DFT results

With PET-OMat-S (machine-learned potential), we obtain for Br₂CdCl₄RbSb (C2) an aggregate shear-wave velocity VS of 1.187 km/s and a θD^el of 120.0 K.